Computed values

formula, symmetry, system, functional, remark, result
pristine (010) facet of β-phase Ga2O3, -, "F atom (bonded to Ga of the surface) of reacted hexafluorobutadiene (split into F (on Ga) and C4F5 (on Ga and O)), surface coverage 0.73 nm⁻²", HSE06 ΔSCF on r²SCAN+rVV10 geometries, "not checked against measurements; the surface is metastable, as it has a lower form; other products may be lower", "F 1s core-electron binding-energy shift relative to molecular C4F6 in the gas phase, F bound to C at 1.31 Å -5.03 eV"
bare Ir(111), -, "F atom (bonded to Ir of the surface; one of 3 alike) of reacted ClF3 (split into Cl (on Ir) and 3 × F (on Ir)), coverage 0.98 per nm²", RPBE ΔSCF on r²SCAN+rVV10 geometries, not checked against measurements; other products may be lower, "ΔE_B(F 1s) + Φ(adsorbate-free surface), relative to the average over 3 F bonded to Cl in gaseous ClF3 -5.73 eV"
"HfO2(-111) (monoclinic, hydroxylated, 2.3 terminal OH + 2.3 bridging OH + 2.3 H2O per nm²)", -, "F atom (bonded to Mo, and to Hf of the surface; accepting an H bond from O; F-Mo 2.12 Å, F-surface Hf 2.16 Å; one of 2 alike) of intact adsorbed MoF6, surface coverage 0.76 nm⁻²", HSE06 ΔSCF on r²SCAN+rVV10 geometries, not checked against measurements; a bond of the surface opens, F 1s BE shift (reference: F attached to Mo in MoF6 vapor) -3.63 eV
bare Pt(111) surface, -, "F atom (in FN; bonded to N) of reacted NF3 (split into FN (on Pt) and 2 × F (on Pt)), surface coverage 0.94 nm⁻²", r²SCAN ΔSCF on r²SCAN+rVV10 geometries, not checked against measurements; other products may be lower, "F 1s binding energy shift relative to F bonded to N in gas-phase NF3 (work function of the adsorbate-free surface added) -4.24 eV; F 1s BE shift, initial-state part (adsorbate-free surface WF added, reference: F bonded to N in gas-phase NF3) 0.09 eV; electronic relaxation part of the work-function-corrected fluorine 1s XPS shift vs. F attached to N in NF3 vapour (Φ of the adsorbate-free surface added) -4.33 eV"
cubic Sc2O3, No. 206, "F substitutional on O adjacent to a F substitutional on O, charge 0, atom: F with 3 Sc at 2.06 to 2.21 Å, 1 F at 2.35 Å and 2 O at 2.39 to 2.62 Å, part of the defect", r²SCAN ΔSCF, "such values missed their lab check, which had only other elements", F 1s XPS chemical shift vs. F on the O site (q = +1) -1.68 eV; initial-state F 1s binding-energy shift with respect to the F_O defect with charge +1 -1.50 eV; final-state screening term in ΔE_B(F 1s) relative to F_O(q = +1) -0.18 eV
α-cristobalite SiO2(101) surface with 4.9 single silanol groups per nm², -, "F atom (in a molecule with no bond to the surface; bonded to C; one of 6 alike) of intact adsorbed hexafluoroacetylacetone (enol), surface coverage 0.61 nm⁻²", r²SCAN ΔSCF on r²SCAN+rVV10 geometries, not checked against measurements, "core-level F 1s binding-energy shift relative to F bonded to C in gaseous Hhfac, a mean over 6 such atoms 0.01 eV; initial-state part of the F 1s shift (relative to F bonded to C in gaseous Hhfac, a mean over 6 such atoms) 0.54 eV; final-state (screening) part of the F 1s shift (relative to F bonded to C in gaseous Hhfac, a mean over 6 such atoms) -0.53 eV"
clean Si0.5Ge0.5(100)-p(2×2) with buckled dimers, -, "F atom (bonded to Si of the surface) of reacted NF3 (split into FN (on Ge and Si), F (on Si) and F (on Ge)), surface coverage 0.82 nm⁻²", HSE06 ΔSCF on r²SCAN+rVV10 geometries, not checked against measurements; one random arrangement of the alloy; other products may be lower, F 1s BE shift (reference: F attached to N in NF3 vapor) -4.64 eV
clean C54-TiSi2(001) slab, -, "F atom (in CF; bonded to C) of reacted CF2 (split into CF (on Si and Ti) and F (on Ti)), surface coverage 0.64 nm⁻²", PBEsol ΔSCF on r²SCAN+rVV10 geometries, "not checked against measurements; the thin slab distorts; the surface is metastable, as it has a lower form; other products may be lower", F 1s binding energy shift relative to F bonded to C in gas-phase CF2 (work function of the adsorbate-free surface added) -6.20 eV
pristine hexagonal La2O3(0001), -, "F atom (bonded to 2 La of the surface) of reacted SF6 (split into F4S (on La) and 2 × F (on La)), surface coverage 0.83 nm⁻²", r²SCAN ΔSCF on r²SCAN+rVV10 geometries, "not checked against measurements; other products may be lower; a little less sure, as it converged slowly", "F 1s BE shift (reference: F attached to S in SF6 vapor) -6.24 eV; F 1s core-level shift minus its initial-state part, relative to F bonded to S in gas-phase SF6 -2.65 eV"
AlN(0001) slab with a mixed top termination of 75% Al–NH2 and 25% Al–NH3, -, "F atom (in ClF, which has no bond to the surface; bonded to Cl) of reacted ClF3 (split into ClF2 (with no bond to the surface) and F (on H)), surface coverage 1.00 nm⁻²", r²SCAN ΔSCF on r²SCAN+rVV10 geometries, "not checked against measurements; the slab has an unscreened polarization field; other products may be lower; less sure, as electrons probably drifted into a level that the hole pulls down", "F 1s binding energy shift with respect to the mean F bonded to Cl in the free ClF3 molecule (3 atoms) -5.10 eV; final-state component of the F 1s core-level shift (CLS) vs. F bonded to Cl in gas-phase ClF3, mean of 3 such atoms -1.53 eV"
clean a-InGaZnO4 slab, -, "F atom (in C5HF6O2; bonded to C; one of 6 alike) of reacted hexafluoroacetylacetone (enol) (split into C5HF6O2 (on In and Zn) and H (on O)), surface coverage 0.86 nm⁻²", r²SCAN ΔSCF on r²SCAN+rVV10 geometries, "not checked against measurements; one small patch, and a learned potential made the glass; other products may be lower", "core-level F 1s binding-energy shift relative to F bonded to C in gaseous Hhfac, a mean over 6 such atoms -0.73 eV; initial-state part of the F 1s shift (relative to F bonded to C in gaseous Hhfac, a mean over 6 such atoms) 0.38 eV; final-state (screening) part of the F 1s shift (relative to F bonded to C in gaseous Hhfac, a mean over 6 such atoms) -1.11 eV"
4H-SiC, -, "Al substitutional on Si adjacent to F in an interstitial position, 4H polytype, charge 0, on the Si site with 4 C at 1.88 to 1.89 Å, atom: F with 1 C at 1.46 Å and 1 Al at 1.72 Å, part of the defect", r²SCAN ΔSCF, "such values missed their lab check, which had only other elements", F 1s XPS chemical shift vs. F on the C site (q = +1) -0.46 eV; initial-state F 1s binding-energy shift with respect to the F_C defect with charge +1 -0.54 eV; final-state screening term in ΔE_B(F 1s) relative to F_C(q = +1) 0.08 eV
bare Al(111), -, "F atom (in F5W; bonded to W; F-W 1.88 Å) of the adsorbed product of the step WF6 → WF5* + F*, coverage 0.91 per nm²", RPBE ΔSCF on r²SCAN+rVV10 geometries, not checked against measurements; the product may have lower forms, F 1s binding energy shift relative to F bonded to W in gas-phase WF6 (work function of the adsorbate-free surface added) -5.30 eV
clean anatase TiO2(101), -, "F atom (bonded to Xe, and to Ti of the surface) of intact adsorbed XeF2, surface coverage 0.86 nm⁻²", PBEsol ΔSCF on r²SCAN+rVV10 geometries, "not checked against measurements; at best metastable, as a reacted form is lower; less sure, as electrons probably drifted into a level that the hole pulls down", F 1s BE shift (reference: F attached to Xe in XeF2 vapor) -0.42 eV
"distorted, bare (100) slab of cubic TaN", -, "F atom (bonded to C; F-C 1.35 Å; one of 2 alike) of intact adsorbed hexafluorobutadiene, surface coverage 0.65 nm⁻²", RPBE ΔSCF on r²SCAN+rVV10 geometries, "not checked against measurements; the thin slab distorts; the surface is metastable, as it has a lower form; the slab is probably too thin, so it may be 0.4 eV off; at best metastable, as a reacted form is lower", "ΔE_B(F 1s) + Φ(adsorbate-free surface), relative to gaseous C4F6 F bonded to C at 1.35 Å -3.18 eV"
HfZrO4, No. 7, "F substitutional on O adjacent to a La substitutional on Zr, polar orthorhombic phase, Hf and Zr in alternate (001) planes, charge 0, on the O site with 2 Zr at 2.04 to 2.16 Å and 1 Hf at 2.13 Å, atom: F with 1 Hf at 2.11 Å, 1 Zr at 2.21 Å, 1 La at 2.27 Å and 4 O at 2.33 to 2.70 Å, part of the defect", HSE06 ΔSCF on r²SCAN geometries, "such values missed their lab check, which had only other elements", F 1s XPS chemical shift vs. F on the O site (q = +1) -0.03 eV